Computed values

r2SCAN meta-GGA gives the 24 Ga atoms in amorphous InGaZnO4 of low density (4.75 g/cm³) (defect-free, quenched sample 2) (remark: not checked against measurements; a learned potential made the glass) an atom-to-atom spread (1σ) of the initial-state Ga 1s shift of 0.29 eV, a most negative Ga 1s core-level binding-energy shift from the average (initial-state approximation) of -0.54 eV and a maximum initial-state Ga 1s binding-energy shift relative to the mean over these atoms of 0.66 eV.